Computed values

1. Al1 Pt1 in P2<sub>1</sub>3, #198, freestanding 0.87-nm-diameter nanowire oriented along the [100] direction, 20 atoms per repeat, as Al10Pt10: PBEsol on rescaled r2SCAN geometries DOS at E<sub>F</sub> 0.304 states/(eV atom)
2. Ni1 Si1 in Pnma, #62, unsupported 0.67-nm-thick nanosheet with (010) faces, made, 4 atomic layers: RPBE on rescaled r2SCAN geometries DOS at E<sub>F</sub> 0.392 states/(eV atom)
3. Al1 Ir1 in Pm-3m, #221, unsupported 1.06-nm-thick nanosheet with (110) faces, made, 5 atomic layers: PBEsol + non-self-consistent spin-orbit coupling on rescaled r2SCAN geometries DOS at E<sub>F</sub> 0.363 states/(eV atom)
4. a-W<sub>36</sub>Si<sub>54</sub>N<sub>10</sub>, melt-quenched: PBEsol (remark: a learned potential made the glass) density of states at the Fermi energy N(E<sub>F</sub>) 0.39 states/(eV atom)
5. Ru in P6<sub>3</sub>/mmc, #194, freestanding 0.94-nm-diameter nanowire oriented along the [2-1-10] direction, 14 atoms per repeat: RPBE on rescaled r2SCAN geometries (remark: functionals differ widely on its moments; its moments gain little, and may vanish with more k-points) DOS at E<sub>F</sub> 1.75 states/(eV atom)
6. Mo1 P1 in P-6m2, #187, freestanding 1.21-nm-diameter nanowire oriented along the [2-1-10] direction, 26 atoms per repeat, as Mo13P13: RPBE on rescaled r2SCAN geometries (remark: functionals differ widely on its moments) DOS at E<sub>F</sub> 0.904 states/(eV atom)
7. Rh in Fm-3m, free-standing 3.08 nm thick (111) film, 14 atomic layers: r2SCAN (remark: magnetic here, unlike the bulk, perhaps spuriously; functionals differ widely on its moments) DOS at E<sub>F</sub> 1.30 states/(eV atom)
8. N1 Ta1 in P-6m2, #187, freestanding 1.14-nm-diameter nanowire oriented along the [2-1-10] direction, 28 atoms per repeat, as Ta14N14: PBEsol on rescaled r2SCAN geometries DOS at E<sub>F</sub> 0.297 states/(eV atom)
9. Ta in Im-3m, #229, B atoms dispersed at random in the lattice interstices, 3.0 per 100 lattice sites: LDA on PBEsol geometries DOS at E<sub>F</sub> 1.2 states/(eV atom)
10. Al in Fm-3m, free-standing 0.76 nm diameter [110] nanowire, 8 atoms per repeat: r2SCAN (remark: another spin state competes) DOS at E<sub>F</sub> 0.649 states/(eV atom)
11. Co1 Si2 in Fm-3m, #225, unsupported 1.13-nm-thick nanosheet with (110) faces, made, 6 atomic layers, with 5 O atoms/nm² adsorbed in an ordered layer on the top face: PBEsol on rescaled r2SCAN geometries N(E<sub>F</sub>) per atom of the conductor 0.476 states/(eV atom)
12. Nb in Im-3m, #229, unsupported 1.16-nm-thick nanosheet with (100) faces, made, 7 atomic layers: RPBE on rescaled r2SCAN geometries DOS at E<sub>F</sub> 1.14 states/(eV atom)
13. Al3 Zr1 in I4/mmm, #139, disorder due to antisite defects, D023 structure, long-range order parameter 0.00, where 1 is ordered and 0 random: r2SCAN on PBEsol geometries (remark: the lattice partly rebuilt itself on relaxing; a cell changed shape, which a film might not allow) DOS at E<sub>F</sub> 0.48 states/(eV atom), ΔE per atom with respect to the ideal crystal 0.309 eV atom⁻¹
14. Al2 Ti1 in Cmmm, #65, disorder due to antisite defects, long-range order parameter -0.01, where 1 is ordered and 0 random: LDA on PBEsol geometries (remark: run without spin, though such a defect may be magnetic) DOS at E<sub>F</sub> 0.76 states/(eV atom), ΔE per atom with respect to the ideal crystal 0.217 eV atom⁻¹
15. a-ZrSi, melt-quenched: r2SCAN on PBEsol geometries (remark: a learned potential made the glass) density of states at the Fermi energy N(E<sub>F</sub>) 0.49 states/(eV atom), energy above the Cmcm crystal 0.348 eV/atom
16. NiAl in Pm-3m, free-standing 1.21 nm thick (110) film, 6 atomic layers, with 8.6 F atoms/nm² adsorbed in an ordered layer on the top face: r2SCAN N(E<sub>F</sub>) per atom of the conductor 0.509 states/(eV atom)
17. RhSi in P213, free-standing 0.44 nm diameter [110] nanowire, 8 atoms per repeat, as Rh4Si4: PBEsol on rescaled r2SCAN geometries (remark: partly reconstructed from the ideal cut) DOS at E<sub>F</sub> 0.875 states/(eV atom)
18. Cu in Fm-3m, #225, unsupported 0.72-nm-thick nanosheet with (100) faces, made, 4 atomic layers: PBEsol on rescaled r2SCAN geometries DOS at E<sub>F</sub> 0.340 states/(eV atom)
19. N1 Zr1 in Fm-3m, #225, randomly located nitrogen vacancy defects (V_N), 2.9 per 100 lattice sites, or 6% of the N sites: PBEsol DOS at E<sub>F</sub> 0.34 states/(eV atom)
20. Ni1 Si2 in Fm-3m, #225, unsupported 2.18-nm-thick nanosheet with (111) faces, made, 21 atomic layers, both faces Si-terminated and cut 0.78 Å above the next Ni layer: r2SCAN DOS at E<sub>F</sub> 0.297 states/(eV atom)
21. Al3Sc in Pm-3m, randomly placed Sc atoms on Al sites, 5.8 per 100 lattice sites, or 8% of the Al sites: LDA on PBEsol geometries DOS at E<sub>F</sub> 0.49 states/(eV atom)
22. RhAl in Pm-3m, free-standing 0.57 nm diameter [110] nanowire, 8 atoms per repeat, as Al4Rh4: RPBE on rescaled r2SCAN geometries DOS at E<sub>F</sub> 0.472 states/(eV atom)
23. Nb1 P1 in I4<sub>1</sub>md, #109, freestanding 0.93-nm-diameter nanowire oriented along the [110] direction, 20 atoms per repeat, as Nb10P10: RPBE on rescaled r2SCAN geometries (remark: partly reconstructed from the ideal cut; functionals differ widely on its moments) DOS at E<sub>F</sub> 0.859 states/(eV atom)
24. WSi2 in I4/mmm, antisite disorder, long-range order parameter 0.76, where 1 is ordered and 0 random: r2SCAN on PBEsol geometries DOS at E<sub>F</sub> 0.27 states/(eV atom), ΔE per atom with respect to the ideal crystal 0.308 eV atom⁻¹